First-principles data

compound & space group & system & method & valence band maximum below the vacuum level [eV] \\
\hline
Sr$_6$Al$_7$O$_{16}$F & I-42d & (1 1 0) facet, terminated by O (out of AlO) over half a plane of Al$_2$O$_4$, Al, O, SrO$_2$, Al (out of AlO) and Sr, from the bulk band edges & r2SCAN & 6.11 \\
LaSb$_3$O$_9$ & Cmcm & (1 0 0) facet, terminated by 2 O over LaSb$_3$O$_5$, from the bulk band edges & r2SCAN & 7.75 \\